Simulation summary

Crystal	Case	Functional	Remark	Result
OH-terminated α-cristobalite SiO2(101), 4.9 single SiOH/nm²	reaction O-SiH2(SiH3)* + O3 → O-SiH(SiH3)(OOOH)* (oxidant's insertion; following O-H* + Si3H8 → O-SiH2(SiH3)* + SiH4; the grafted Si is bonded to one O of the surface), surface supercell of 1.63 nm²	transition-state theory on r2SCAN+rVV10	not checked against measurements; one determinant describes ozone poorly	log10(rate/s⁻¹) per free site from the gas at 1 Torr, 100 °C 4.2; log10(rate/s⁻¹) per free site from the gas at 1 Torr, 200 °C 3.7; log10(rate/s⁻¹) per free site from the gas at 1 Torr, 300 °C 3.4; log10(rate/s⁻¹) per free site from the gas at 1 Torr, 400 °C 3.3; log10 k_ads→TS (k in s⁻¹) at 100 °C 10.0; log10 k_ads→TS (k in s⁻¹) at 200 °C 10.5
Ge(111), with one Br on each top Ge atom	etch step Cl2(g) → Cl (on a further Br) + Cl (on a further Ge), with the surface's Ge-Br parted, which frees BrCl (the first reaction of Cl2 near the Ge-Ge back bond of (*Ge)3GeBr), 1.25 nm² cell	transition-state theory on r2SCAN+rVV10	this method missed its lab check on barriers; another bond may react more easily	log10(rate/s⁻¹) per free site, from the gas at 1 Torr and 25 °C -31.9; log10(rate/s⁻¹) per free site, from the gas at 1 Torr and 250 °C -17.0; log10(rate/s⁻¹) per free site, from the gas at 1 Torr and 600 °C -8.9; log10 k_ads→TS (s⁻¹) at 25 °C, adsorbed state as reactant -25.2; log10 k_ads→TS (s⁻¹) at 250 °C, adsorbed state as reactant -9.2